{"formula": "unsupported 8-cation-layer (101) slab cleaved from ferroelectric o-HfO2 (Pca21)", "case": "polar axis along c, 3 O per surface replaced by 2 F each, per 36 Å² cell", "xc": "LDA on r2SCAN+rVV10 geometries", "remark": "not checked against measurements; includes the effect of the field from its faces' net charge; it may have no barrier to the lower form; only metastable", "excess energy normalised to surface area, averaged over both sides, taking the crystal and free HF and H2O at 0 K as zero [J m⁻²]": -0.805, "E_rel w.r.t. bulk monoclinic P21/c, HF(g) and H2O(g) at 0 K [meV per cation]": -179.9}
{"formula": "unsupported 8-cation-layer (011) slab cleaved from ferroelectric o-ZrO2 (Pca21)", "case": "c as the polar axis, unpassivated", "xc": "r2SCAN+rVV10", "remark": "not checked against measurements; includes the effect of the field from its faces' net charge; it may have no barrier to the lower form; only metastable", "surface excess energy per unit area relative to the parent crystal, averaged over both sides [J m⁻²]": 1.937, "relative energy with the bulk monoclinic (P21/c) phase set to zero [meV per cation]": 606.6, "ΔE above the lowest-energy configuration found for the same film [meV per cation]": 109}
{"formula": "a free-standing (0001) film of 6 cation layers cut from wurtzite (P63mc) GaN", "case": "2×2 cell, with 2 × (Cl⁻ added on the positive face and H⁺ added on the negative face) per 35 Å² cell", "xc": "r2SCAN+rVV10", "remark": "not checked against measurements; unsure, as the film's gap is nearly or fully closed in r2SCAN+rVV10; includes the effect of the field from its faces' net charge", "surface excess energy per unit area relative to the parent crystal and gaseous HCl at 0 K, averaged over both sides [J m⁻²]": 0.932, "excess energy over bulk wurtzite (space group P63mc) and isolated HCl at 0 K [meV per cation]": 170.3, "HCl uptake energy of the bare film, normalised to the number of charge pairs placed on its faces (negative if favourable) [eV]": -5.645}
{"formula": "unsupported 8-cation-layer (001) slab cleaved from ferroelectric o-Hf0.5Zr0.5O2 (Pca21)", "case": "polar c axis, alternating Hf and Zr planes, relaxed in-plane lattice parameters, as-cut areas used, clean surfaces labeled by the as-cut polarization", "xc": "HSE06 on r2SCAN+rVV10 geometries", "remark": "not checked against measurements; the film left that phase as it relaxed, and what it became depends on the search", "surface excess energy per unit area relative to the parent crystal, averaged over both sides [J m⁻²]": 1.096, "relative energy with the bulk monoclinic (P21/c) phase set to zero [meV per cation]": 293.2}